Computed values

[one-shot HSE06 on r2SCAN+rVV10 orbitals and geometries] freestanding (101)-oriented tetragonal Hf0.5Zr0.5O2 (P42/nmc) thin film with a thickness of 6 cation layers, indexed on a 3.6 × 3.6 × 5.2 Å cell, Hf and Zr in alternate planes, with 2 H2O taken up on each face, doped with 2 La for Hf and 1 O vacancy per 45 Å² cell, dopants in the outermost cation layer at the face with the higher vacuum level before doping (remark: the same calculation in r2SCAN+rVV10 missed its lab check; includes a lasting rearrangement of the host; the doped film is only metastable with the dopants in the middle): ΔE_seg referenced to the film's central layers (negative if exothermic) = -0.529 eV per La
[r2SCAN+rVV10] unsupported (101) thin film of I41/amd anatase TiO2 with a thickness of 6 metal-atom layers, p(2×1), clean surfaces, 2 La on Ti sites plus 1 O vacancy per 39 Å², dopants one cation layer below the surface (remark: this method missed its lab check): ΔE_seg referenced to the film's central layers (negative if exothermic) = -0.075 eV per La
[r2SCAN on r2SCAN+rVV10 geometries] a free-standing (-111) film of 6 cation layers cut from monoclinic (P21/c) ZrO2, 2×1 cell, bare, doped with 2 La for Zr and 1 O vacancy per 89 Å² cell, dopants in the outermost cation layer (remark: the same calculation in r2SCAN+rVV10 missed its lab check): ΔE_seg referenced to the film's central layers (negative if exothermic) = -1.682 eV per La